DFT results

r2SCAN gives the (010) orthorhombic YPdIn$_{2}$ surface in Cmcm, #63 a work function of 3.4 eV. HSE06 predicts that rhombohedral SrLaAlGeO$_{6}$ in R3, #146 has a theoretical band gap of 5.2 eV. r2SCAN gives the (001) tetragonal Hf$_{3}$Zr$_{4}$TaC$_{4}$N$_{4}$ surface in I4/mmm, #139 a surface energy of 1.6 J/m². r²SCAN+rVV10 predicts that half-Heusler ZrRuTe has a density of 8.61 g/cm³, an energy above competing phases of -61 meV/atom and a cohesive energy of 5.89 eV/atom. HSE06 gives monoclinic Rh$_{6}$In$_{3}$BiS$_{4}$ in P2/m, #10 a theoretical band gap of 0.0 eV. r²SCAN+rVV10 gives monoclinic ordered In$_{0.5}$Al$_{0.5}$I$_{2}$ in P2$_{1}$/m, #11 a formation energy of -0.7 eV per atom. r2SCAN gives monoclinic Na$_{2}$(NO$_{2}$)(NO$_{3}$) in C2, #5 a net magnetic moment of 0.0 μB per atom. r2SCAN gives the (201) surface plane of monoclinic Sr$_{3}$MgTa$_{2}$O$_{9}$ (strontium magnesium tantalate) in P2$_{1}$/c, #14 a surface energy of 1.4 J/m². r²SCAN+rVV10 gives tetragonal SrLaMnAlO$_{6}$ in P4/nmm, #129 an elongation of the equilibrium shape of 1, a flatness of the equilibrium shape of 1.02, a mean surface energy of the equilibrium shape of 1.80 J/m², a formation energy of a 5 nm particle of -3.052 eV per atom and a sphericity of the equilibrium shape of 0.94. r2SCAN predicts that orthorhombic Fe$_{7}$N$_{2}$ in C222$_{1}$, #20 has a volume of 11 Å³ per atom. r2SCAN gives hexagonal ThAl$_{2}$ in P6/mmm, #191 a theoretical band gap of 0.0 eV. r2SCAN predicts that rhombohedral MnFe$_{3}$Co$_{2}$Si$_{2}$ in R3m, #160 has a volume of 11 Å³ per atom. r2SCAN predicts that monoclinic NiRhSnTe in P2$_{1}$/m, #11 has a formation energy of -0.3 eV per atom. r2SCAN gives hexagonal GaTa$_{3}$Se$_{6}$ in P6$_{3}$22, #182 a bulk modulus of 36 GPa. r2SCAN predicts that CdSi12O24 in Pm has a density of 2.33 g/cm³, an energy above competing phases of 37 meV/atom and a cohesive energy of 6.29 eV/atom. PBEsol predicts that Sc4SnSe3 in I4/mmm has a density of 5.31 g/cm³, an energy above competing phases of 59 meV/atom and a states at Fermi level of 0.43 per eV per atom.